Calculated properties

H in Mo containing 100 ppm Rh at 100 °C | LDA | E_m: 0.117 eV | binding energy to the trapping centre: 0.271 eV | base-10 logarithm of the apparent diffusion coefficient D_app in m² s⁻¹: -8.986 | log10 of the apparent solubility (Sieverts' constant) in mol/m³/Pa^0.5: -5.09
H in W containing 8 ppm of vacancies at 475 °C | LDA | E_m: 0.152 eV | binding energy to the trapping centre: 1.24 eV | base-10 logarithm of the apparent diffusion coefficient D_app in m² s⁻¹: -11.81 | log10 of the apparent solubility (Sieverts' constant) in mol/m³/Pa^0.5: -1.22
H in Cu with 500 ppm vacancies at 280 °C | LDA | E_m: 0.406 eV | binding energy to the trapping centre: 0.317 eV | base-10 logarithm of the apparent diffusion coefficient D_app in m² s⁻¹: -10.55
H in Rh containing 5 ppm Ir at 160 °C | LDA | E_m: 0.557 eV | binding energy to the trapping centre: -0.00795 eV | base-10 logarithm of the apparent diffusion coefficient D_app in m² s⁻¹: -12.81 | log₁₀ Φ (Φ in mol·m⁻¹·s⁻¹·Pa^−0.5): -12.70
H in Pd containing 1000 ppm of vacancies at 130 °C | DFT-PBE | E_m: 0.251 eV | binding energy to the trapping centre: 0.150 eV